First-principles data

Formula & Space group & Case & Theory & Remark & Result \\
\hline
SrO$_3$ & No. 41 & - & DFT-PBEsol & - & formation energy -1.51 eV/atom \\
Pb$_3$Sn$_2$S$_3$Se$_2$ & No. 160 & at 0.5 GPa & hybrid DFT (HSE06) & doubtful: the cells may differ in a second way, such as a distortion that only some of them made, so their differences needn't come from the stated change & calculated smallest direct gap 0.322 eV \\